1. hexagonal gallium nitride, phosphorus-arsenic pair (P_N–As_N), C1-symmetric defect with net charge 0: PBEsol at r2SCAN's lattice mean separation of the defect's phosphorus atom from 4 neighbouring gallium atoms 2.200 Å